CoNi7Si8 (P-1), Se as a dilute alloying solute by r²SCAN -> solution energy of Se on the Si site 1.07 eV, ΔH_sol(Se on Si site) at saturation 1.68 eV, volume change per Se atom substituting for Si 5.4 Å³